First-principles data

crystal & space group & theory & result \\
\hline
ordered Mg₀.₈Zn₀.₂Pt₃ & P4/mmm, tetragonal & r2SCAN meta-GGA & electrons per atom (filled shells, Pt 5d) 9.1; band centre from the Fermi level (filled shells, Pt 5d) -3.34 eV; electrons per atom (filled shells, Zn 3d) 10; band centre from the Fermi level (filled shells, Zn 3d) -7.14 eV \\
SnHf₄Sb₇ & Pm, monoclinic & r2SCAN meta-GGA & electrons per atom (filled shells, Sb 5s) 1.6; band centre from the Fermi level (filled shells, Sb 5s) -9.63 eV; electrons per atom (filled shells, Sb 5p) 3.4; band centre from the Fermi level (filled shells, Sb 5p) -3.30 eV \\
TaTi₁₅O₃₂ & P4̄m2, tetragonal & r2SCAN+U & electrons per atom (filled shells, Ti 3d) 1.9; band centre from the Fermi level (filled shells, Ti 3d) -6.31 eV; electrons per atom (filled shells, Ta 5d) 2.3; band centre from the Fermi level (filled shells, Ta 5d) -7.24 eV; electrons per atom (filled shells, O 2p) 4.9; band centre from the Fermi level (filled shells, O 2p) -5.54 eV \\
NpPdNa₂O₆ & R3̄, rhombohedral & r2SCAN meta-GGA & electrons per atom (filled shells, O 2p) 4.7; band centre from the valence band top (filled shells, O 2p) -2.57 eV \\
Pt₃RuU₂Si₄ & P4̄m2, tetragonal & r2SCAN meta-GGA & electrons per atom (filled shells, U 6d) 2.7; band centre from the Fermi level (filled shells, U 6d) -3.34 eV; electrons per atom (filled shells, U 5f) 2.9; band centre from the Fermi level (filled shells, U 5f) -0.68 eV; electrons per atom (filled shells, Ru 4d) 7.4; band centre from the Fermi level (filled shells, Ru 4d) -2.76 eV \\
MnHg₂Te₃ & P3m1, trigonal & r2SCAN+rVV10 & electrons per atom (filled shells, Te 5p) 4.9; band centre from the valence band top (filled shells, Te 5p) -2.42 eV \\
ScMnSr₂O₆ & Fm3̄m, cubic & r2SCAN+U & electrons per atom (filled shells, Mn 3d) 4.8; band centre from the Fermi level (filled shells, Mn 3d) -3.54 eV; electrons per atom (filled shells, Sc 3d) 1.3; band centre from the Fermi level (filled shells, Sc 3d) -2.66 eV; electrons per atom (filled shells, O 2p) 5.0; band centre from the Fermi level (filled shells, O 2p) -2.03 eV \\
In₅Au₃Ba₂ & Ibam, orthorhombic & r2SCAN meta-GGA & electrons per atom (filled shells, In 5p) 2.4; band centre from the Fermi level (filled shells, In 5p) -2.65 eV \\
C16H13ClOS & Cc & r2SCAN+rVV10 & electrons per atom (filled shells, C 2p) 2.8; band centre from the valence band top (filled shells, C 2p) -5.28 eV; electrons per atom (filled shells, H 1s) 0.7; band centre from the valence band top (filled shells, H 1s) -6.17 eV; electrons per atom (filled shells, O 2p) 4.6; band centre from the valence band top (filled shells, O 2p) -3.41 eV \\
PtCu₂Y₂Ra₃O₁₀ & C2/m, monoclinic & r2SCAN+U & electrons per atom (filled shells, Y 4d) 1.2; band centre from the valence band top (filled shells, Y 4d) -2.82 eV; electrons per atom (filled shells, Cu 3d) 9.3; band centre from the valence band top (filled shells, Cu 3d) -3.90 eV; electrons per atom (filled shells, Pt 5d) 7.7; band centre from the valence band top (filled shells, Pt 5d) -3.64 eV \\
CoTiGe & P6̄2m, hexagonal & r2SCAN meta-GGA & electrons per atom (filled shells, Ti 3d) 3.0; band centre from the Fermi level (filled shells, Ti 3d) -2.49 eV; electrons per atom (filled shells, Co 3d) 7.9; band centre from the Fermi level (filled shells, Co 3d) -2.46 eV; electrons per atom (filled shells, Ge 4s) 1.4; band centre from the Fermi level (filled shells, Ge 4s) -9.84 eV \\
Pd₇ScTe₂ & I4/mmm, tetragonal & r2SCAN meta-GGA & electrons per atom (filled shells, Te 5p) 4.1; band centre from the Fermi level (filled shells, Te 5p) -4.79 eV \\
In₂ScY & P4/mmm, tetragonal & r2SCAN meta-GGA & electrons per atom (filled shells, In 5p) 2.3; band centre from the Fermi level (filled shells, In 5p) -2.33 eV \\
PdRhLaCa & Amm2, orthorhombic & r2SCAN meta-GGA & electrons per atom (filled shells, Pd 4d) 9.5; band centre from the Fermi level (filled shells, Pd 4d) -2.87 eV \\
CoFeLaC₂ & I4̄m2, tetragonal & r2SCAN meta-GGA & electrons per atom (filled shells, La 5d) 2.0; electrons per atom (filled shells, La 4f) 0.2; band centre from the Fermi level (filled shells, La 4f) -1.96 eV; electrons per atom (filled shells, Fe 3d) 6.8; band centre from the Fermi level (filled shells, Fe 3d) -2.48 eV; electrons per atom (filled shells, Co 3d) 7.7 \\
RhIrPt2 & R3m & r2SCAN meta-GGA & electrons per atom (filled shells, Rh 4d) 8.1; band centre from the Fermi level (filled shells, Rh 4d) -3.17 eV; electrons per atom (filled shells, Ir 5d) 7.8; band centre from the Fermi level (filled shells, Ir 5d) -3.80 eV; electrons per atom (filled shells, Pt 5d) 8.9; band centre from the Fermi level (filled shells, Pt 5d) -3.69 eV \\